Within rev-vdW-DF2, the band of the skeletal bend at Si bonded to C, two O and Si (mixed with the skeletal bend at Si bonded to four Si; the higher in wavenumber of 2 such; one mode per cell) at the reacting site after the step Si-H* + Si(nPr)(OMe)3 → Si-Si(nPr)(OMe)2* + MeOH on H/Si(100)-(2×1) at 1 ML coverage (one H on each dimerized Si) (cell covering 1.2 square nanometres) (remark: the product may have lower forms) is found to have a harmonic vibrational wavenumber ν̃ of 404 1/cm.

Within HSE06 at r2SCAN's lattice, B at an interstitial site in quartz (O2Si) [P3221, No. 154] (charge +1, C1 symmetry, local vibrational mode: the highest of 3) (remark: its lab check passed, but had no case like this; the structure may be metastable in r2SCAN) is found to have an ω_harm of 1620 1/cm.

Within HSE06 at r2SCAN's lattice, an O substitutional on N paired with a C substitutional on Si in beta-N4Si3 (charge -2, C1 symmetry, local vibrational mode: the 2nd highest of 2 found about its light atoms, in a phonon gap) (remark: its lab check passed, but had no case like this; may lie within the host's longitudinal optical band) is found to have an ω_harm of 764 1/cm.

Si on Hf's site next to Sr on Hf's site in monoclinic HfO2 [P21/c] (charge -2, C1 symmetry, local vibrational mode: the 3rd highest of 3) was studied in RPBE at r2SCAN's lattice (remark: its lab check passed, but had no case like this; may lie within the host's longitudinal optical band), where its ω_harm equals 823 1/cm.

The band of the Si-H stretch of SiH bonded to three C (3 modes per cell) at the reacting site after the step Si-H* + SiMe3(NMe2) → Si-SiMe3* + HNMe2 on 4H-SiC(0001) with one Si–H bond at every outermost Si atom (cell covering 1.0 square nanometres) was studied in r2SCAN+rVV10 (remark: the product may have lower forms), where its harmonic vibrational frequency (intensity-weighted average) equals 2289 1/cm, its anharmonic wavenumber estimated from a Morse potential equals 2220 1/cm and its harmonic wavenumber after deuteration (H → D) equals 1644 1/cm.

The band of the O-H stretch of OH bonded to two Al (the higher in wavenumber of 2 such; 2 modes per cell) at the reacting site before the step O-H* + Hf(MeCp)2Me(OMe) → O-Hf(MeCp)2(OMe)* + CH4 on hydroxylated α-Al2O3(0001) surface with 15.3 bridging OH groups per nm² (cell covering 1.4 square nanometres) was studied in DFT (PBEsol) (remark: such values missed their lab check in r2SCAN+rVV10), where its harmonic vibrational frequency (intensity-weighted average) equals 3757 1/cm.